{"formula": "fluorinated monoclinic HfO2(-111), with 18.3 F per nm²", "case": "reaction Hf* + 4 F* + 3 NH3(g) → Hf vacancy + HfF(NH2)3(g) + 3 HF(g) at a top Hf atom (originally bonded to 6 F; already out on the surface, 6.3 Å from its lattice site), in a rebuilt form of the surface, 1.31 nm² cell", "xc": "ωB97M-V//r²SCAN+rVV10", "remark": "r2SCAN+rVV10 missed its lab check on which materials etch; the surface has many rebuilt forms, and lower ones may exist; the surface is metastable, as it has a lower form", "net reaction energy per atom removed [eV]": 6.11}